MeCHO adsorbed on bare Ru(0001), adsorbed as the whole molecule, 0.99 per square nanometre | rev-vdW-DF2 (remark: at best metastable, as a reacted form is lower in r2SCAN+rVV10) | shortest adsorbate–surface C–Ru distance 2.19 Å